Ag1 La1 Y4 (No. 123), (101) surface, 10.4 Å thick film | mBEEF | calculated band-gap energy: 0.00 eV
Cu2 Mg1 Sc1 (No. 194), (10-10) surface, 7.6 Å thick film | r²SCAN | avg. NN distance rNN: 2.510 Å | separation of the film's two opposite outermost atomic planes: 5.820 Å | smallest interatomic separation: 2.333 Å
Ba2 Na1 O6 Ru1, (110) thin film, ca. 12 Å thick, outermost oxygen exchanged for nitrogen | HSE06 (remark: doubtful) | calculated band-gap energy: 0.64 eV
N2 O1 Ta1 Y1 (No. 62), (001) surface, 11.0 Å thick film | PBEsol | VBM depth below vacuum: 5.06 eV
Hf2N (P-3m1) | r²SCAN | near-Fermi-level density of states (DOS, window half-width ≈ 0.2 eV): 0.671 states/eV per atom | Fermi-surface average of vF: 3.483 10⁵ m/s
Bi1 N2 Sc4 Sn1 (No. 187), (11-20) surface, 5.0 Å thick film | PBEsol | near-Fermi-level density of states (DOS, window half-width ≈ 0.2 eV): 0.943 states/eV per atom
B3 Ta1 Ti1 (No. 63) | r2SCAN+SOC | near-Fermi-level density of states (DOS, window half-width ≈ 0.2 eV): 0.152 states/eV per atom
ordered InP₀.₁₂₅As₀.₈₇₅ (No. 6) | r²SCAN | calculated gap between the highest occupied and lowest unoccupied levels: 0.178 eV
InGa2N2As (Imm2), (100) surface, 5.2 Å film | PBEsol | surface energy: 0.91 J/m^2
Ge1 O4 Ti1 (No. 109), point defect V_Ge⁰, 48-atom simulation cell | HSE06 (remark: doubtful: the moment doesn't fit the electron count, so bands are partly filled on this k-mesh) | calculated largest gap near EF: 1.564 eV | calculated gap between the highest occupied and lowest unoccupied levels: 0.000 eV | net spin magnetisation per cell: 3.75 μ_B | maximum atom-resolved spin moment: 0.820 μ_B
Mn4PdNi5 (Pmmm) | BEEF-vdW | ΔEf: -0.08 eV atom⁻¹
Ir1 Ru2 Si3 (No. 123), (101) surface, 5.6 Å thick film | r2SCAN+SOC | WF: 4.46 eV
Mo2 Nb1 Te8 W1 (No. 6), point defect Sb_Te (site 7 of 8), on 1 of 32 sublattice sites | rev-vdW-DF2 | near-Fermi-level density of states (DOS, window half-width ≈ 0.4 eV): 0.380 states/eV per atom
Ir2 Pd1 Ti3 (No. 123), (110) surface, 8.1 Å thick film | HSE06 | WF: 4.06 eV
O4 Rh1 Sr1 (No. 15) | EV93 | net magnetization: 0.45 μ_B/atom
Ag1 I1 Te1 (No. 12) | HISS+SOC (remark: doubtful) | effective mass of electrons: 0.24 mₑ